crystal & symmetry & case & method & remark & semilocal ionisation energy [eV] & semilocal electron affinity [eV] \\
\hline
(101̄0) Be₇O₆S surface & P6₃ & - & r2SCAN+rVV10 & from the mean of two faces 0.5 eV apart & 6.89 & -0.05 \\
W5Mo3Se8S16 & C2 & (001) surface, against: water & r2SCAN+rVV10 & the crystal distorts in a learned potential & 5.38 & 4.04 \\
(010) Li₃TlGa₂O₆ surface & Cmc2₁ & - & r2SCAN+rVV10 & - & 5.90 & 4.48 \\
(010) Tl₃PS₄ surface & Pnma & - & r2SCAN+rVV10 & - & 5.09 & 2.89 \\
(001) RbSi₃BP₄ surface & P2₁/m & - & r2SCAN+rVV10 & - & 1.70 & -0.09 \\
(011̄1) SrMg₂N₂ surface & P3̄m1 & - & r2SCAN+rVV10 & - & 3.03 & 0.59 \\
(100) AgGa₁₁O₁₂F₁₂ surface & C2 & - & r2SCAN+rVV10 & - & 8.56 & 7.33 \\
(100) SrHfGeO₅ surface & C2/c & against: GaN & r²SCAN & - & 6.73 & 2.38 \\